Simulation summary

PBEsol+DMFT gives LuMn6Se8 in Fm-3m (-1% [111] uniaxial strain) (remark: not the ground state) a largest long-lived d-shell local moment in the paramagnetic state of 4.256 μB and a largest unscreened (instantaneous) d-shell local moment of 4.321 μB.

PBEsol+DMFT predicts that CoGeSc2Si in C2/m has a largest long-lived d-shell local moment in the paramagnetic state of 0.133 μB, a largest unscreened (instantaneous) d-shell local moment of 1.386 μB and a mass enhancement m*/m of 1.121.

PBEsol+DMFT predicts that Fe5Ni4Pt4 in I4/m has a largest long-lived d-shell local moment in the paramagnetic state of 2.404 μB and a largest unscreened (instantaneous) d-shell local moment of 2.698 μB.

PBEsol+DMFT predicts that Hf2Co3Ni4 in C2/m (-1.6% biaxial strain in the (010) plane) has a largest long-lived d-shell local moment in the paramagnetic state of 0.483 μB, a largest unscreened (instantaneous) d-shell local moment of 1.499 μB and a mass enhancement m*/m of 1.694.